LiSiB in P63mc / DFT-r2SCAN / density 2.45 g/cm³ / energy above competing phases 109 meV/atom / cohesive energy 4.24 eV/atom
Ca3Al2P4 in C2/c, (10-1) surface / DFT-r2SCAN / surface energy 0.7 J/m2
PbSc3N2 in P6_3/mmc, hexagonal, (10-10) surface plane / DFT-PBEsol / work function 3.1 eV
Y2CrSbO7 in Imma, orthorhombic / DFT-HSE06 / Young's modulus in HSE06 286 GPa / shear modulus 113.7 GPa / bulk modulus in HSE06 195 GPa
Cd2MnI6 in P-31m, trigonal / r2SCAN+U+rVV10 / shear modulus 10 GPa / Young's modulus 25 GPa
AgHg2AlTe4 in I-42m, tetragonal / the RPA on the volume (on r2SCAN's orbitals) / volume by the RPA 32.57 Å³ per atom
Co21Sn2B6 in Fm-3m, cubic, double counting: fixed, bands: pbesol, kelvin: 600 / PBEsol+DMFT at 600 K with a fixed double counting, paramagnetic / paramagnet's gap by DMFT 0.0 eV / mass enhancement by DMFT 1.74 / electronic heat capacity coefficient γ by DMFT, per formula unit 246.2 mJ/(mol K²) / paramagnet's largest lasting local moment along one axis by DMFT 0.54 μB / largest instantaneous local moment along one axis by DMFT 1.58 μB
NH3 in P2_13, cubic / r2SCAN+rVV10 / density 0.97 g/cm³ / energy above competing phases -322 meV/atom / cohesive energy 3.32 eV/atom [expt.: density = 816.8 kg/m³ (solid, 195.49 K, solid at triple point)]
Mn3InC in Pm-3m, cubic / PBEsol+DMFT at 600 K with a fixed double counting, paramagnetic / paramagnet's gap by DMFT 0.0 eV / largest instantaneous local moment along one axis by DMFT 3.22 μB / paramagnet's largest lasting local moment along one axis by DMFT 2.89 μB
NaAlH4 in I41/a / r2SCAN+rVV10 / mean energy to give off all its H2 0.66 eV per molecule
BaSiTe3 in P-1, triclinic, (110) surface plane / r2SCAN+rVV10 / surface energy 0.3 J/m2
GaAsO4·H2O in P-1, triclinic / DFT-HSE06 / theoretical band gap 4.8 eV
Fe3Co4Si in I4/mmm, tetragonal, (114) surface plane / DFT-r2SCAN / surface energy 2.5 J/m2
NiSnSb in P2_1/c, monoclinic / DFT-r2SCAN / density 8.02 g/cm³ / energy above competing phases 32 meV/atom / cohesive energy 3.63 eV/atom / states at Fermi level 0.29 per eV per atom
Cd4TeSe2S in I-42m, tetragonal / derived from r2SCAN+rVV10 and from the RPA on formation and cohesion (on r2SCAN's orbitals) / heat of formation per volume by the RPA 3.78 kJ/cm³
double perovskite Sr2InOsO6 / DFT-r2SCAN / formation energy -2.2 eV/atom
SrMo2O4 in I41/amd, double counting: following, bands: r2scan, kelvin: 600 / r2SCAN+DMFT at 600 K, paramagnetic / gap of the paramagnet by DMFT 1.34 eV / paramagnet's largest lasting local moment along one axis by DMFT 2.73 μB / largest instantaneous local moment along one axis by DMFT 2.90 μB
SbS2 in P2_1, monoclinic / DFT-HSE06 / theoretical least direct gap 1.81 eV
TaNb3Ni2 in Fmm2, orthorhombic, (131) surface plane, nonmagnetic calculation / DFT-r2SCAN / surface energy 2.5 J/m2
Pr4FeSn8 in Pmm2, orthorhombic / DFT-r2SCAN / density 7.32 g/cm³ / energy above competing phases 26 meV/atom / states at Fermi level 0.34 per eV per atom
PbRuF6 in P-1, triclinic / DFT-r2SCAN / formation energy -2.2 eV/atom
PrFe4B4 in P4_2/n, tetragonal, nonmagnetic calculation / DFT-r2SCAN / formation energy -0.2 eV/atom
MnCo3B4 in Pm, monoclinic / DFT-r2SCAN / volume 8 Å³/atom
FeSbO4 in I4_1md, tetragonal, transition: Néel / HSE06 fit to orders, Monte Carlo / Néel temperature by the fit to orders in HSE06 174 K